Computed values

DFT (LDA) run on MoTe2, sheet, +6% uniaxial strain along a shortest lattice vector, other dimensions held (remark: doubtful) finished: density of states within about 0.2 eV of the Fermi energy = 0.166 states/eV per atom
DFT-PBE run on Pd₂Ge in P6₃/mmc, No. 194 finished: density of states within about 0.2 eV of the Fermi energy = 0.508 states/eV per atom
DFT-PBE run on beta-NbRu finished: density of states within about 0.2 eV of the Fermi energy = 1.548 states/eV per atom, mean magnitude of the group velocity on the Fermi surface = 3.414 10⁵ m/s
DFT-PBEsol run on CuIn₂SnO₆ in P-6m2, No. 187, pressurized to 10 GPa finished: density of states within about 0.2 eV of the Fermi energy = 0.247 states/eV per atom, spin polarisation of the electronic states near the Fermi level = 65.69 %, largest local magnetic moment (spin contribution) = 0.522 μ_B
optB88-vdW run on monoclinic NbTe₂ in C2/m, No. 12, (001) biaxial strain, ε = +1.6% finished: density of states within about 0.2 eV of the Fermi energy = 0.488 states/eV per atom, energy relative to the unstrained structure = 3.714 meV/atom, average of the two in-plane principal stresses (tension taken as positive) = 1.219 GPa
DFT (LDA) run on ScCN in C2/m, No. 12, constrained to the ThCN lattice finished: density of states within about 0.2 eV of the Fermi energy = 0.884 states/eV per atom
rev-vdW-DF2 run on AlInCO in R3m, No. 160, pressurized to 20 GPa finished: density of states within about 0.2 eV of the Fermi energy = 0.209 states/eV per atom
DFT-r2SCAN run on WC-type NbN finished: density of states within about 0.2 eV of the Fermi energy = 0.090 states/eV per atom, E − E(P63/mmc, form 1) = -241.6 meV/atom
DFT-PBE run on AgSn in Pmmn, No. 59 finished: density of states within about 0.2 eV of the Fermi energy = 0.396 states/eV per atom, mean magnitude of the group velocity on the Fermi surface = 9.179 10⁵ m/s
DFT-PBE run on HfSi₄CGe₄ in R3m, No. 160 finished: density of states within about 0.2 eV of the Fermi energy = 0.434 states/eV per atom
optB86b-vdW run on PbSnGe₂ in P-4m2, No. 115 finished: density of states within about 0.2 eV of the Fermi energy = 0.131 states/eV per atom
optB88-vdW run on LiIn in Pm-3m finished: density of states within about 0.2 eV of the Fermi energy = 0.321 states/eV per atom, mean magnitude of the group velocity on the Fermi surface = 12.13 10⁵ m/s, ΔE (vs. Fd-3m phase) = -27.49 meV/atom